Calculated properties

According to r2SCAN+D3(BJ), monoclinic SiSSe [C2/m] (at 3 GPa) has a mean atomic volume of 22.7 Å³/atom.